{"compound": "bulk crystalline LaF3", "space_group": "P-3c1", "system": "etch reaction LaF3(s) + 2 CH3OH(g) → LaF(OCH3)2(g) + 2 HF(g)", "method": "RPBE//r2SCAN+rVV10", "remark": "only r2SCAN+rVV10 has a lab check's verdict", "overall reaction energy per atom removed [eV]": 3.72}
{"compound": "gas-phase reaction V(OtBu)4 + NH3 → V(NH2)(OtBu)3 + tBuOH", "method": "transition-state theory on r2SCAN-D4//PBE0-D3(BJ)", "remark": "not checked against measurements; the barrier from the reactants' complex may be much higher", "log10 of the rate per molecule in s⁻¹ under 100 Pa of the co-reactant (200 °C)": -6.6, "log10 of the rate per molecule in s⁻¹ under 100 Pa of the co-reactant (300 °C)": -5.0, "log10 of the rate per molecule in s⁻¹ under 100 Pa of the co-reactant (400 °C)": -3.8}
{"compound": "CH2CCH2 adsorbed on the nitrogen-terminated (10-11) face of epsilon-phase TaN", "method": "rev-vdW-DF2", "remark": "this method missed its lab check on binding energies", "harmonic free energy of adsorption at 10 Pa (200 °C) [eV]": -2.09, "harmonic free energy of adsorption at 10 Pa (300 °C) [eV]": -1.80, "harmonic free energy of adsorption at 10 Pa (400 °C) [eV]": -1.52}
{"compound": "rutile TiO2 with 2 Y for Ti and 1 O vacancy in 8 formula units", "system": "lowest arrangement found, (101) film clamped to the lattice of IrO2, space group P1", "method": "GGA-PBEsol", "remark": "not checked against measurements; the rutile cell is partly reconstructed", "lowest zone-center optical phonon (23-atom cell, no LO-TO splitting) [cm-1]": 78, "highest zone-center optical phonon (23-atom cell, no LO-TO splitting) [cm-1]": 844}
{"compound": "InGaZnO4 (amorphous, low density, 4.75 g/cm³)", "system": "O atom (bonded to 1 Ga and 2 Zn; 3.26 Å from the defect) at an O vacancy (charge 0; the missing O was bonded to 1 Ga and 2 Zn; nearest metals Ga at 1.5 Å, Zn at 1.7 Å, Zn at 2.8 Å, In at 3.1 Å and Ga at 3.6 Å)", "method": "HSE06 on r2SCAN geometries", "remark": "such values missed their lab check; a learned potential made the glass", "quadrupole coupling C_Q of ¹⁷O [MHz]": 4.86}
{"compound": "CH3C(CH2)OH on the (111) surface of nickel", "method": "rev-vdW-DF2", "remark": "this method missed its lab check", "adsorption energy (negative if bound) [eV]": -1.12, "formation energy (against CH4(g), H2O(g) and H2(g)) [eV]": 2.23}
{"compound": "P42/nmc tetragonal HfO2, Sr on 3.12% of cation sites, compensating O vacancies on 1.56% of O sites", "system": "lattice-matched to the polar phase's (001) plane under -3% biaxial strain, own minimum-energy orientation, cation disorder from a single Hf31SrO63 SQS", "method": "r2SCAN+rVV10", "remark": "the tetragonal cell is distorted, and is tetragonal only on average", "volume per cation site [Å³]": 32.50, "mean in-plane stress (positive if tensile) [GPa]": -10.7}
{"compound": "Me-amd overlayer on the mixed Co/Si-terminated (100) face of CoSi", "system": "1.17 nm² cell, Me-amd: N,N'-dimethylacetamidinate", "method": "optB88-vdW//rev-vdW-DF2", "remark": "not checked against measurements; at best metastable in rev-vdW-DF2; a forced packing, past saturation", "mean formation energy per adsorbate (5.1 per nm², against CH4(g), NH3(g) and H2(g)) [eV]": 4.42}
{"compound": "gaseous SnF3(NH2)", "system": "name: amidotrifluorotin", "method": "binary-encounter-Bethe (BEB) theory on Hartree-Fock orbitals with an ωB97M-V threshold", "remark": "not checked against measurements", "total electron-impact ionization cross section at 12 eV [Å²]": 0.0347, "total electron-impact ionization cross section at 15 eV [Å²]": 0.277, "total electron-impact ionization cross section at 20 eV [Å²]": 1.16, "total electron-impact ionization cross section at 30 eV [Å²]": 3.66, "total electron-impact ionization cross section at 50 eV [Å²]": 6.28, "total electron-impact ionization cross section at 70 eV [Å²]": 7.33}
{"compound": "gaseous FeCl(CO)4", "system": "name: tetracarbonylchloroiron", "method": "ωB97M-V//ωB97X-D3(BJ)", "remark": "not checked against measurements; far from the other functionals; a ground state's spin is unsure", "adiabatic ionization energy [eV]": 7.92}
{"compound": "V_O–N complex near the a-Al2O3/a-InGaZnO4 interface", "system": "2.0 Å from interface 2 on the amorphous Al2O3 side", "method": "HISS", "remark": "one site in one model; the glass itself may hold the carrier; the same calculation in HSE06 missed its lab check", "transition level above valence band of amorphous InGaZnO4 (0/-1) [eV]": 3.37}
{"compound": "non-crystalline RuO2 skin on Ru(0001) carrying 3.8 OH groups per nm² (native oxide of ruthenium, modelled)", "system": "reaction Ru(EtCp)2 → C14H17Ru* + H* (by C-H scission, on the surface's metal atoms; Ru(EtCp)2 = bis(ethylcyclopentadienyl)ruthenium) at a full inhibitor layer of (dimethylamino)trimethylsilane (bound by SiMe3(NMe2) + H* → SiC3H9* + C2H7N; 2.5 per nm²), less one molecule per cell,, lateral cell area 1.57 nm², under 10 Pa of gas", "method": "transition-state theory on optB88-vdW//r2SCAN+rVV10", "remark": "not checked against measurements; from a constrained structure, not a true saddle; its electronic state is in doubt; one patch of a glass that a learned potential made; with estimated vibrations", "Arrhenius activation energy of the reaction from the adsorbed state (250 °C) [eV]": 0.81, "log10 of the rate constant of the reaction from the adsorbed state in s⁻¹ (250 °C)": 4.8, "log10 of the forward rate per site in s⁻¹, ignoring the reverse reaction (250 °C)": 0.1}
{"compound": "CHCHCCHO(ads) → CHCHCCO(ads) + H(ads) on the Cu(111) surface", "method": "optB88-vdW//rev-vdW-DF2", "remark": "the same calculation in rev-vdW-DF2 missed its lab check", "activation barrier from the adsorbed reactant [eV]": 1.05}
{"compound": "bond scission in adsorbed SiIN(CH3)2 yielding SiN(CH3)2* + I* on the Si/Ti-terminated (131) plane of the C54 polymorph of TiSi2 (Miller indices for a < b < c)", "method": "harmonic transition-state theory on rev-vdW-DF2", "remark": "this method missed its lab check on barriers; the barrier may be far too high, as the path may not begin at the reactant's lowest pose; the path may not begin at the reactant's pose; the saddle is mainly another motion than the bond's breaking", "log10 of the backward rate constant in s⁻¹ (300 °C, per site at unit coverages)": -1.8}
{"compound": "the first intermediate in the aqueous cleavage of the Si-N bond of Si(NHSiH3)2(OH)-NHSiH3 (a cluster model of silicon nitride) by OH⁻", "system": "3 further explicit waters, etchant at 1 mol/L, associative path; at this point: adduct", "method": "B3LYP-D4/C-PCM", "Si-N distance (bond to the leaving group) [Å]": 1.756}
{"compound": "dissociation of adsorbed SiH3SiH2 into adsorbed SiH3 and SiH2 on the Si-terminated CoSi2(111) surface", "method": "optB88-vdW//rev-vdW-DF2", "remark": "the same calculation in rev-vdW-DF2 missed its lab check; a bond is so stretched that an adsorbate may be little more than its pieces; no saddle was found on the path", "energy of the proposed path's top above the adsorbed reactant [eV]": 0.01}